SiO$_{2}$(101) (α-cristobalite, 4.9 single silanols/nm²), band of the torsion of NH2 bonded to Hf (mixed with the bend of OH bonded to Hf and Si; one mode per cell) at the reacting site after the step O-HfBr3* + NH3 → O-HfBr2(NH2)* + HBr (earlier: HfBr4 binds at O-H and loses Br as HBr), lateral cell size 1.6 nm² / rev-vdW-DF2 (remark: such values missed their lab check in r2SCAN+rVV10; the product may have lower forms; less sure, as it couples to atoms that were held) / harmonic wavenumber: 412 cm-1